r2SCAN+rVV10 predicts that the (101) surface of La2ZnBi4 in P-4m2 has a γ_surf of 0.86 J/m2.
r2SCAN+rVV10 predicts that P63/mmc Sc2O2S(0001) on R-3m NaScO2(0001) has a work of separation per unit area of 0.376 J/m2, a shortest interfacial contact distance of 2.37 Å and an interface dipole Δ of 0.932 eV.